reaction Ru(CH3NC(CH3)NCH2)(Me-amd)* → Ru(Me-amd)* + CH3NC(CH3)NCH2* on Ru(0001), Me-amd: N,N'-dimethylacetamidinate; RPBE//rev-vdW-DF2 (remark: this method puts whole depositions too far uphill); reaction energy for separately adsorbed reactants and products: -0.53 eV
cyclo[C(CH2CH3)CH2CH2CH2CH2CH2]* + * → cyclo[C(CH2CH3)CH2CH2CH2CH2CH]* + H* over Mo(111); r2SCAN+rVV10//rev-vdW-DF2 (remark: not checked against measurements); reaction energy for separately adsorbed reactants and products: -0.63 eV